First-principles data

crystal  space group  case  method  calculated minimum vertical band gap [eV]
NiPtK4H4(110) surface  P4/mmm  t_film = 8.5 Å  DFT-PBE  0.239